Computed values

crystal  case  method  remark  result
isolated slab with 8 metal-atom layers built from bulk ferroelectric Pca21 HfO$_{2}$ in the (011) orientation  polar axis c, 1×2 cell, with 1 × (OH⁻ added on the positive face and H⁺ added on the negative face) per 74 Å² cell  r²SCAN+rVV10  not checked against measurements  polar displacement at the film center normalized to the bulk value (along the bulk polar direction) 88 %; abs. IP polar displacement, cations vs. anions, film center 0.210 Å; cation off-centring towards the positive face, measured relative to the anions at the film centre 0.147 Å
HCN adsorbed on Si-terminated IrSi(011) (axes b < a < c)  -  optB88-vdW//rev-vdW-DF2  the same calculation in rev-vdW-DF2 missed its lab check  adsorption energy E$_{ads}$ (negative = bound) -1.15 eV; formation energy relative to CH$_{4}$(g), NH$_{3}$(g) and H$_{2}$(g) 1.94 eV
amorphous As2Se3  reaction As-As + H2O → As-OH + H-As of one molecule with one As-As bond, at one 2.52 Å bond picked for a low transition state, with the attacked As bonded to 2 Se and 1 As, and the leaving As to 2 Se and 1 As at angles of 86° and 96° to the bond  PBE0-D3(BJ) on r²SCAN+rVV10 geometries  barely checked against measurements; a learned potential made the glass; other bonds change too; probably about 0.2 eV too low, to judge by coupled cluster on molecules; the highest of 2 saddles; includes a lasting rearrangement of the glass  transition-state energy relative to the gas-phase molecule and pristine glass 1.35 eV
CH$_{2}$CHCC on Mo(111)  -  optB88-vdW//rev-vdW-DF2  the same calculation in rev-vdW-DF2 missed its lab check  E$_{form}$ using CH$_{4}$ gas and H$_{2}$ gas as references 3.09 eV